Calculated properties

When the (101) facet of tetragonal Ba3Bi2O6 (space group I4/mmm) is calculated with r²SCAN, the surface energy σ is 0.3 J m-2.
When tetragonal SrTi2Bi2O (space group P4/mmm) is calculated with r²SCAN, the maximum atomic magnetic moment μ_max is 0.54 Bohr magnetons, the Js is 0.00 T, the abs(P(EF)) is 0.00 % and the FM stabilisation energy against the most favourable competing order is -24 meV per magnetic atom.